Calculated properties

Ag3Sc3Se8Ti (No. 166) was studied in r2SCAN, where its field gradient Vzz (Ag) equals -2.06 ×10²¹ V/m², its field gradient's asymmetry (Ag) equals 0.34, its field gradient Vzz (Sc) equals 0.156 ×10²¹ V/m², its field gradient's asymmetry (Sc) equals 0.69, its quadrupole coupling size (Sc) equals 0.832 MHz and its highest NQR line (Sc) equals 0.169 MHz.

La2Pd4Zn5 (No. 69) was studied in r2SCAN, where its field gradient Vzz (La) equals 14.6 ×10²¹ V/m², its field gradient's asymmetry (La) equals 0.04, its quadrupole coupling size (La) equals 72.8 MHz, its highest NQR line (La) equals 15.6 MHz, its field gradient Vzz (Pd) equals -4.10 ×10²¹ V/m² and its field gradient's asymmetry (Pd) equals 0.77.